{"formula": "Ga2AlCrSe6", "sg": "C2/c", "xc": "r2SCAN", "volume [Å³ per atom]": 22.3}
{"formula": "Pd-Pt-Ag-Ga compound PdPtAgGa", "sg": "P4mm", "xc": "r2SCAN", "volume [Å³ per atom]": 15.3}
{"formula": "Zr2Rh2Ag", "sg": "P4/mbm", "xc": "r2SCAN", "volume [Å³ per atom]": 18.1}
{"formula": "Ti3Te2Se2", "sg": "C2/m", "xc": "r2SCAN", "volume [Å³ per atom]": 22.8}
{"formula": "copper gold germanide (Cu2Au2Ge)", "sg": "C2/m", "xc": "r2SCAN", "volume [Å³ per atom]": 15.1}
{"formula": "Nb-V-Pt compound NbVPt2", "sg": "P4/mmm", "xc": "r2SCAN", "volume [Å³ per atom]": 15.1}
{"formula": "Nb-Ni-Sn compound Nb6NiSn2", "sg": "P-62m", "xc": "r2SCAN", "volume [Å³ per atom]": 18.3}
{"formula": "Fe-Ni-Pd compound FeNiPd6", "sg": "P4/mmm", "xc": "r2SCAN", "volume [Å³ per atom]": 14.3}
{"formula": "Ti2FePt2CuAl2", "sg": "P-4m2", "xc": "r2SCAN", "volume [Å³ per atom]": 14.1}
{"formula": "sodium scandium protactinium selenide (Na4ScPa3Se8)", "sg": "R-3m", "xc": "r2SCAN+rVV10", "volume [Å³ per atom]": 24.9}
{"formula": "Rb2CdPaSe4", "sg": "P2/m", "xc": "r2SCAN+rVV10", "volume [Å³ per atom]": 30.4}
{"formula": "rubidium magnesium bismuth arsenide (RbMg4Bi2As)", "sg": "P4/mmm", "xc": "r2SCAN+rVV10", "volume [Å³ per atom]": 29.5}
{"formula": "copper gold silicide (Cu5Au6Si)", "sg": "Immm", "xc": "r2SCAN", "volume [Å³ per atom]": 14.7}
{"formula": "La3GeN", "sg": "Pm-3m", "xc": "r2SCAN+rVV10", "volume [Å³ per atom]": 25.1}
{"formula": "Cr5FeRh6", "sg": "Immm", "xc": "r2SCAN", "volume [Å³ per atom]": 13.5}
{"formula": "Sc-Zr-Pd compound ScZr3Pd12", "sg": "P4/mmm", "xc": "r2SCAN", "volume [Å³ per atom]": 15.9}
{"formula": "Zr2Pd2Al", "sg": "C2/c", "xc": "r2SCAN", "volume [Å³ per atom]": 18.1}
{"formula": "barium neptunium titanium oxide (Ba3NpTi2O9)", "sg": "P-3m1", "xc": "r2SCAN+U", "volume [Å³ per atom]": 14.2}
{"formula": "Y3Mg3IrPtCu", "sg": "P-6", "xc": "r2SCAN", "volume [Å³ per atom]": 20.9}
{"formula": "sodium nickel rhodium sulfide (Na2NiRh2S6)", "sg": "C2/m", "xc": "r2SCAN", "volume [Å³ per atom]": 18.7}
{"formula": "La4RhSn2", "sg": "P21/m", "xc": "r2SCAN", "volume [Å³ per atom]": 32.3}
{"formula": "samarium manganese germanide (SmMn6Ge6)", "sg": "P6/mmm", "xc": "r2SCAN", "volume [Å³ per atom]": 14.8}
{"formula": "Zn2GeF6", "sg": "P-31m", "xc": "r2SCAN", "volume [Å³ per atom]": 12.8}
{"formula": "La-Rh-Zn compound La3Rh2Zn", "sg": "P4/mmm", "xc": "r2SCAN", "volume [Å³ per atom]": 24.1}